DFT results

Cu3Rb4Cl10 (I4/mmm); r²SCAN+rVV10; bulk modulus 36 GPa
Sn2Au7Rb4 (R-3m); r2SCAN meta-GGA; bulk modulus 41 GPa
RhCoCa3O6 (P-1); r²SCAN+U; bulk modulus 127 GPa
Ge2S5 (P-1); r²SCAN+rVV10; bulk modulus 12 GPa
Sn3Ir2Ca2 (C2/m); r2SCAN meta-GGA; bulk modulus 89 GPa
potassium scandium tetrafluoride (KScF4) (C2/m); r2SCAN meta-GGA; bulk modulus 38 GPa
Sr5O4 (I4/m); r2SCAN meta-GGA; bulk modulus 68 GPa
Pd2Ba2Si (Fdd2); r2SCAN meta-GGA; bulk modulus 48 GPa
GaPt4La (Cmmm); r2SCAN meta-GGA; bulk modulus 173 GPa
Ca3MgO4 (P4/mmm); r2SCAN meta-GGA; bulk modulus 122 GPa
Sc6P2OS3 (C2/m); r2SCAN meta-GGA; bulk modulus 104 GPa
Cs2GeSe4 (C2/m); r²SCAN+rVV10; bulk modulus 16 GPa
half-Heusler BiNiSc (F-43m); r2SCAN meta-GGA; bulk modulus 99 GPa
MgCoIn (Pmmm); r2SCAN meta-GGA; bulk modulus 72 GPa
copper dibromide (CuBr2) (C2/m); r²SCAN+rVV10; bulk modulus 20 GPa
AuPt3Ca2Ge4 (P-4m2); r2SCAN meta-GGA; bulk modulus 113 GPa